With binary-encounter-Bethe (BEB) theory on Hartree-Fock orbitals with an ωB97M-V threshold, we obtain for gaseous Co(CO)3 (name: tricarbonylcobalt) (remark: not checked against measurements; Hartree-Fock's electronic state may differ from DFT's) a rate coefficient for ionization by electron impact (Maxwell–Boltzmann distribution, k_BT_e = 2 eV) of 3.9e-16 m³/s, a rate coefficient for ionization by electron impact (Maxwell–Boltzmann distribution, k_BT_e = 3 eV) of 2.1e-15 m³/s, a rate coefficient for ionization by electron impact (Maxwell–Boltzmann distribution, k_BT_e = 5 eV) of 1.1e-14 m³/s and a rate coefficient for ionization by electron impact (Maxwell–Boltzmann distribution, k_BT_e = 10 eV) of 5.6e-14 m³/s.
Calculations on a substrate-free GeO2 film (tetragonal rutile, P42/mnm) with (001) orientation and 9 layers of cations (adsorbate-free) with r²SCAN+rVV10 (remark: not checked against measurements) yield a surface stress along the 4.40 Å cell edge (tensile positive) of 4.78 N/m, a surface stress ⊥ 4.40 Å cell edge (+ tensile, − compressive) of 4.78 N/m and a surface shear stress magnitude along the 4.40 Å cell vector of 6.98 N/m.
With DFT (LDA), we obtain for wurtzite GaN with Sc on 50% of the cation sites, with the dopants filling adjacent basal planes in turn (stress-free, Ga24Sc24N48 cell) (remark: not checked against measurements) a c-axis longitudinal speed of sound under open-circuit conditions of 7.34 km s⁻¹.
Calculations on a C atom (in C7H9Ru; bonded to 3 C and Ru) of the adsorbed product of the step O-H* + Ru(EtCp)2 → O-Ru(EtCp)* + EtCpH on OH-terminated m-HfO2(-111) (terminal OH: 2.3 nm⁻², bridging OH: 2.3 nm⁻²) (adsorbed at an areal density of 0.76/nm²) with HSE06 ΔSCF on r²SCAN+rVV10 geometries (remark: not checked against measurements; the product may have lower forms) yield a core-level C 1s binding-energy shift (relative to C bonded to 3 C and Ru in gaseous Ru(EtCp)2) of 0.27 eV.
Calculations on the dissociation step *CCHCHCO → *CHCHC + *CO on the (0001) facet of Ru with rev-vdW-DF2 (remark: not checked against measurements) yield a reaction energy with each species adsorbed separately of -0.30 eV.
Calculations on aluminum-doped ZrO2, antipolar orthorhombic phase (Pbca), 6.25% of cation sites doped, 1.56% of oxygen sites vacant as compensation (epitaxially strained to the (111) plane of the polar phase at -2% biaxial strain, in its own lowest-energy orientation, single Zr30Al2O63 SQS) with DFT (PBEsol) (remark: not checked against measurements) yield a pseudocubic short-axis length of 4.999 Å, an intermediate edge length of the pseudocubic cell of 5.042 Å and a largest pseudocubic lattice parameter of 5.180 Å.
Calculations on the reaction O-[C3H9Si]* + MoO2Cl2 → O-MoO2Cl* + [C3H9Si]Cl at a full inhibitor layer of (diethylamino)trimethylsilane (bound by SiMe3(NEt2) + H* → SiC3H9* + C4H11N; 2.8 per nm²), less one molecule per cell, on amorphous SiO2 with 4.1×10¹⁴ OH/cm² (1.45 nm² of surface per supercell) with r²SCAN+rVV10 (remark: one patch of a glass that a learned potential made; the slab has a lower form) yield a transition-state Bader charge of the reacting O atom of -1.52 e, a transition-state Bader charge of the reacting Si atom of 2.87 e, a transition-state Bader charge of the reacting Mo atom of 2.60 e and a transition-state Bader charge of the reacting Cl atom of -0.63 e.
With B3LYP-D4/C-PCM, we obtain for the first transition state in the aqueous cleavage of the Si-N bond of Si(NH2)3-NH2 (a cluster model of silicon nitride) by HF with H3PO4 (3 further explicit waters, etchant at 1 mol/L, its parts already together, associative path; at this point: Si-F forms) a distance between the central Si and the leaving N of 1.833 Å, an imaginary frequency magnitude of 142 1/cm, a length of the partially formed Si-F bond of 2.398 Å and an angle of the bond being formed to the leaving-group bond of 73 degrees.
Calculations on B3-type Ga0.75Sc0.25N with In at 12.5% cation-site occupancy (zero pressure, one Ga30Sc12In6N48 SQS) with r²SCAN+rVV10 (remark: not checked against measurements) yield a total energy difference with respect to the wurtzite phase of 50.5 meV per formula unit.
Calculations on the reaction SiH(NMe2)3 → Si(NMe2)3* + H* (SiH(NMe2)3 = tris(dimethylamino)silane) at a full inhibitor layer of aniline (bound by aniline → C6H6N* + ½ H2; 2.0 per nm²) on bare W(110) (1.48 nm² cell) with r²SCAN+rVV10 yield a TS bond length of the reacting Si–H pair of 1.72 Å, a TS bond length of the reacting Si–W pair of 3.18 Å and a TS bond length of the reacting H–W pair of 2.56 Å.
Calculations on the band of the Si-H stretch of SiH bonded to three Si (one mode per cell) at the reacting site before the step Si-H* + SiMe3(NMe2) → Si-SiMe3* + HNMe2 on H-terminated Si(100)-(2×1) (one H per dimer atom) (computational cell 1.2 nm² in area) with rev-vdW-DF2 yield a harmonic frequency of 2081 1/cm.
With DFT (PBEsol), we obtain for randomly distributed Li vacancies in cubic Al3Li (Pm-3m) (c = 5.8/100 per lattice site, or 23% relative to Li sites only) a d_min(Li–Li) of 3.92 Å, a minimum Li–Al nearest-neighbor distance of 2.78 Å and a d_min(Al–Al) of 2.72 Å.